We ran DFT-r2SCAN on an added Mo atom in a-Sc2O3 (q = +3, average of the lowest-energy sites of the cells) (remark: a learned potential made the glass) and found that its net atomic charge of Mo from Bader analysis is 1.91 e and its total magnetic moment is 3 μ_B.

We ran DFT-r2SCAN on a Mo atom (bonded to 10 Mo at 2.58 to 3.23 Å and 1 Ti at 3.02 Å; bonded to the added Ti; in the electrode's outer plane) at Ti on Al's site (2.3 Å into the amorphous Al2O3 from the electrode's outer plane) in a stack of amorphous Al2O3 between Mo(110) electrodes with 6.2 more O per nm² (remark: one small model of the interface; the stack has a lower, rebuilt form; includes a wider rearrangement of the stack; atoms move off their sites) and found that its molybdenum net charge from Bader partitioning of the ground-state density is -0.07 e.

We ran DFT-r2SCAN on an extra Mo atom in amorphous Na2Si2O5 (charge +2, mean over cells) (remark: a learned potential made the glass) and found that its QTAIM charge of Mo at the start of migration is 1.40 e, its total magnetization at the starting point of the migration path is 4 μ_B, its dNN(Mo) in the initial state of migration is 2.09 angstrom and its network deformation energy of the glass in the initial configuration of the diffusion hop is 3.79 eV.

We ran DFT-r2SCAN on a substitutional molybdenum impurity at the silicon site (Mo_Si) in hexagonal Pd2Si (P-62m, No. 189) (energetically preferred site among the inequivalent ones) and found that its q_Bader(Mo) is 0.91 e, its Mo magnetic moment is 0 μ_B, its V_rel is 7.1 Å^3, its minimum Mo-Pd distance is 2.56 angstrom and its minimum Mo-Si distance is 2.61 angstrom.

When Mo_i diffusion in cubic ZrC (Fm-3m, No. 225) is calculated with DFT-r2SCAN, the QTAIM (Bader) net atomic charge of Mo at the saddle point is 0.80 e, the m_Mo at the TS is 0 μ_B, the defect relaxation volume in the saddle-point configuration is 26.0 Å^3, the shortest Mo–C separation in the transition-state geometry is 1.95 angstrom and the shortest Mo–Zr separation in the transition-state geometry is 2.21 angstrom.